Computed values

With DFT (r2SCAN), we obtain for Sb substituting for Si at the coincidence NiSi₂–TiN interface (Si-terminated NiSi₂(111), N-terminated TiN(111)) (substituting for Si 1.2 Å from the interface plane, one solute atom per 0.88 nm², matched at 7:12 surface cells, rotated by 10.9°, TiN strained by -2.8% and -2.8%) (remark: not checked against measurements; an idealized interface, with no sites tried inside the TiN) a segregation energy relative to a substitutional site in bulk NiSi₂ (negative = favorable segregation) of -1.36 eV.